Simulation summary

| Formula | Space group | Case | Functional | Remark | Result |
|---|---|---|---|---|---|
| cubic Y2O3 | Ia-3 | yttrium-site germanium (Ge_Y), most stable geometry for each charge state | hybrid DFT (HSE06) | not checked against measurements | formation energy change ΔE_form at the VBM for defect charge +1 and a -1.5% hydrostatic change in cell volume -145 meV; formation energy change ΔE_form at the VBM for defect charge +1 and a +1.5% hydrostatic change in cell volume 129 meV; change in defect formation energy at -2% biaxial strain in the (001) plane, most favorable orientation, charge state +1, Fermi level at the VBM -229 meV; change in defect formation energy at +2% biaxial strain in the (001) plane, most favorable orientation, charge state +1, Fermi level at the VBM 138 meV; change in defect formation energy at -1% strain under uniaxial stress along [110] for charge state +1, most favorable orientation, Fermi level at the VBM -52 meV; change in defect formation energy at +1% strain under uniaxial stress along [110] for charge state +1, most favorable orientation, Fermi level at the VBM -1 meV |
| bare RuAl(110) | - | surface Ru atom (bonded to 6 Al and 4 Ru, and to I of the adsorbate; 0.1 Å above the adsorbate-free surface's top heavy atom; one of 6 alike) beside intact adsorbed HfI4, coverage 1.00 per nm² | r²SCAN on r²SCAN+rVV10 geometries | partly dissociated, with a bond stretched by over 18% | ground-state partial charge on Ru from Bader analysis -1.69 e; Bader charge on core-ionised Ru, counting the hole's positive charge -1.54 e; spread of the Ru 3d5/2 initial-state shifts across like atoms (highest minus lowest) 0.07 eV |
| amorphous Si3N4 with 4.3 NH2 and 4.3 NH per nm² | - | reaction N-H* + Hf(NMe2)4 → N-Hf(NMe2)3* + HNMe2 (first ligand exchange), 1.16 nm² surface cell | ωB97M-V//r²SCAN+rVV10 | r2SCAN+rVV10 missed its lab check on barriers; a more strongly bound state lies off this path; its edge-sharing tetrahedra may be unusually reactive; one patch of a glass that a learned potential made | activation energy with respect to the adsorbed reactant 0.49 eV |
| H-covered Si(111) at 7.8 H atoms/nm², starting from the clean (2×2) reconstruction with adatoms and rest atoms | - | 1.53 nm² surface cell | r²SCAN+rVV10 | a rebuilt layer, which a real surface needn't reach; from a provisional projection | ICOHP(H-Si), mean for added H bonded to 1 Si -6.06 eV; avg. H-Si bond order from ICOBI, added H on 1 Si 0.94 |
| amorphous gallium-zinc oxide (1:2 Ga:Zn) | - | Zn atom (neighbours O at 1.88, 1.95, 2.00 and 2.02 Å; nearest metal Ga at 2.56 Å; 3.62 Å from the defect) at an O vacancy holding one H (charge 0; as H on metal; the missing O was bonded to 1 Ga and 2 Zn; nearest metals Zn at 1.4 Å, Zn at 2.0 Å, Ga at 2.6 Å, Ga at 3.2 Å and Zn at 3.5 Å) | LAK on r²SCAN geometries | not checked against measurements; a learned potential made the glass; the isotropic part lacks core polarization; this form is never the stable one in HSE06 | ⁶⁷Zn Fermi contact coupling constant -8.3 MHz; ⁶⁷Zn HFC tensor principal value of least magnitude -8.1 MHz; intermediate-magnitude principal value of the ⁶⁷Zn hyperfine tensor -8.2 MHz; ⁶⁷Zn hyperfine principal value (largest in magnitude) -8.7 MHz |
| the second intermediate in the aqueous cleavage of the Si-O bond of Si-OH at a corner of the cage Si4O6, whose other corners bear H (a cluster model of SiO2) by H3PO4 | - | 3 further explicit waters, etchant at 1 mol/L, associative path; at this point: adduct | B3LYP-D4/C-PCM | - | length of the Si–O bond to the leaving group 1.879 Å |
| underdense amorphous InGaZnO4 of density 5.24 g/cm³ | - | O atom (bonded to 2 Ga; 2.94 Å from the defect) at interstitial H (charge -1; as H on metal; nearest metals In at 1.7 Å, Ga at 3.1 Å, Ga at 3.5 Å, Zn at 3.7 Å and Ga at 3.7 Å) | DFT (r2SCAN) | such values missed their lab check; a learned potential made the glass; usually not the lowest form at this charge | C_Q(¹⁷O) -6.19 MHz; electric-field-gradient (EFG) asymmetry η 0.34 |
| In-doped layered hexagonal AlN (33.3% of cation sites, layers held flat) | - | wz (0001) in-plane lattice, ε∥ = -1%, 1 SQS, Al32In16N48 | DFT-PBEsol | not checked against measurements | energy relative to the wurtzite film 561.0 meV per formula unit |